Computed values

amorphous InGaZnO4 cooled from the melt at 270 K/ps, Zn atom (bonded to 3 O; to 4 O without the defect; 1.75 Å from the defect) at an O vacancy (charge 0; the missing O was bonded to 1 In, 1 Ga and 2 Zn; nearest metals In at 1.6 Å, Zn at 1.8 Å, Ga at 2.3 Å, Zn at 2.8 Å and Ga at 3.4 Å)
functional: LAK on r2SCAN geometries
remark: such values missed their lab check; a learned potential made the glass
quadrupole coupling C_Q of ⁶⁷Zn: -23.3 MHz